[DFT (PBEsol)] CsKZnSe2 (P-4m2): mean electron mass = 0.29 electron masses